Calculated properties

[PBEsol] K2NaI2Br in Immm (remark: doubtful: the cell and its end members may not have kept one structure): energy of mixing from K2NaI3 and K2NaBr3 in the Immm structure = 6.720 meV/atom